When C2N2O6S2 (space group No. 15) is calculated with PET-OMat-S+D3(BJ) (machine-learned potential), the softest optical mode frequency at q = 0 (negative if unstable) is 39.52 cm^-1.

We ran r²SCAN on Ag5HCl4 (space group No. 139) and found that its softest optical mode frequency at q = 0 (negative if unstable) is -329.1 cm^-1.

When Hf2CrIr2CuGa2 (space group No. 115) is calculated with MACE-MPA-0 (machine-learned potential), the softest optical mode frequency at q = 0 (negative if unstable) is 38.10 cm^-1.

We ran MACE-MPA-0 (machine-learned potential) on VAg3 (space group No. 139) (remark: not the ground state) and found that its softest optical mode frequency at q = 0 (negative if unstable) is 100.3 cm^-1.

When Mn2Ir4GaAl (space group No. 123) is calculated with MACE-MPA-0 (machine-learned potential), the softest optical mode frequency at q = 0 (negative if unstable) is 83.83 cm^-1.

When CFN (space group I4mm) is calculated with HSE06+D3, the softest optical mode frequency at q = 0 (negative if unstable) is 120.0 cm^-1.

We ran PET-OMAD-S (machine-learned potential) on LaZr7Si8 (space group No. 8) and found that its softest optical mode frequency at q = 0 (negative if unstable) is 123.9 cm^-1.

We ran MACE-MPA-0+D3(BJ) (machine-learned potential) on LuInTe3 (space group Cmc21) and found that its softest optical mode frequency at q = 0 (negative if unstable) is 26.01 cm^-1.

We ran GGA-PBEsol on SrCaIn2Al2Te8 (space group P422) and found that its softest optical mode frequency at q = 0 (negative if unstable) is 45.27 cm^-1.

When Rh2CuAl4 (space group R-3m) is calculated with MACE-MPA-0 (machine-learned potential), the softest optical mode frequency at q = 0 (negative if unstable) is 78.57 cm^-1.

When AgAu5P (space group No. 123) is calculated with GGA-PBEsol, the softest optical mode frequency at q = 0 (negative if unstable) is 54.02 cm^-1.

We ran PET-OMat-S (machine-learned potential) on HgZn3SeTe3 (space group Amm2) and found that its softest optical mode frequency at q = 0 (negative if unstable) is 18.46 cm^-1.